First-principles data

Sr$_2$AlO$_4$ (space group No. 139) by r2SCAN -> absorption cross section per unit volume of a small sphere in water from 400 to 700 nm 13 μm²/μm³, absorption cross section per unit volume of a small sphere in water from 700 to 1350 nm 13 μm²/μm³
CoNi$_2$Rh (space group No. 119) by r2SCAN -> magnetisation μ$_{0M}$ 1.13 T, spin polarization at the Fermi level -62 %
Cs$_3$Rh$_2$O$_4$ (space group No. 63) by HSE06 -> calculated E$_g$^dir 1.47 eV
EuZn$_2$Ge$_2$ (space group No. 139) by r2SCAN -> ε″ (interband, 0.5 eV) 31, ε″ (interband, 0.75 eV) 24, ε″ (interband, 1 eV) 24, ε″ (interband, 1.25 eV) 16, ε″ (interband, 1.5 eV) 17, ε″ (interband, 2 eV) 23
TaNbMoMn (space group No. 216) by r2SCAN -> ε″ (interband, 3 eV) 26, ε″ (interband, 5 eV) 15
K3Ca(AsO4)2 (space group C2/m) by r2SCAN -> n-type DOS effective mass 3.6 mₑ, CB effective density of states at room temperature 1.7e+20 cm^-3, splitting between the lowest CB and the next like-spin CB 3.93 eV, exchange splitting between the conduction band minima of the two spin channels 3.44 eV, effective mass (holes) 3.7 mₑ, hole DOS mass m$_{dh}$ 4.0 mₑ
LiZrSe2 (space group P-3m1) by r2SCAN -> mean atoms-in-molecules (AIM) charge on Li 0.89 e, mean atoms-in-molecules (AIM) charge on Zr 1.80 e, mean atoms-in-molecules (AIM) charge on Se -1.35 e
LiSr$_2$Be(B$_2$O$_5$)(BO$_3$) (space group No. 14) by r2SCAN -> average atomic basin volume of lithium from Bader analysis 3.1 Å³, average atomic basin volume of strontium from Bader analysis 17.0 Å³, average atomic basin volume of beryllium from Bader analysis 1.4 Å³, average atomic basin volume of boron from Bader analysis 1.6 Å³, average atomic basin volume of oxygen from Bader analysis 16.1 Å³
CuAg$_2$Zn (space group No. 99) by r2SCAN -> spectral reflectance R(λ) at 450 nm 72 %, spectral reflectance R(λ) at 550 nm 91 %, spectral reflectance R(λ) at 633 nm 93 %, spectral reflectance R(λ) at 650 nm 93 %
PbMgNiF$_6$ (space group No. 163) by r²SCAN+U shifted to the HSE06 gap -> n(E ⊥ c) at 589 nm 1.59, n (E ∥ c, λ = 589 nm) 1.60
C$_{12}$H$_9$BrClN$_3$O$_3$ (space group No. 9) by r²SCAN+rVV10 -> NN C–Br separation 1.84 Å
Rb$_3$YBi$_2$S$_6$ (space group No. 12) by r²SCAN+rVV10 shifted to the HSE06 gap -> refractive index at 589 nm normal to the ab plane 2.53, refractive index n along [100] at λ = 589 nm 2.82, refractive index along the b axis at 589 nm 2.82
ScPt5As (space group P4/mmm) by HSE06 -> calculated E$_g$ 0.00 eV
L12 LuGa$_3$ by r2SCAN -> electron occupation of the 5d subshell per lutetium atom 2.6, lutetium 5d band centre (filled states only, Fermi level at zero) -2.99 eV, electron occupation of the 4f subshell per lutetium atom 14, lutetium 4f band centre (filled states only, Fermi level at zero) -4.85 eV, electron occupation of the 4s subshell per gallium atom 1.0, gallium 4s band centre (filled states only, Fermi level at zero) -6.29 eV
V$_4$Rh$_2$Pt$_3$ (space group No. 12) by r2SCAN -> net magnetization 0.00 μB per atom
Ba3Pd2Ag7 (space group R-3m) by r2SCAN -> NN Pd–Ag separation 2.79 Å, NN Ag–Ag separation 2.90 Å, NN Ba–Pd separation 3.36 Å, NN Ba–Ag separation 3.41 Å